1. amorphous InGaZnO4 quenched at 3 K/ps, O atom (bonded to 2 Ga and 1 Zn at 1.84 to 1.95 Å), defect-free quenched configuration #5: r²SCAN with semicore states (remark: such values missed their lab check; a learned potential made the glass) ¹⁷O C_Q 5.86 MHz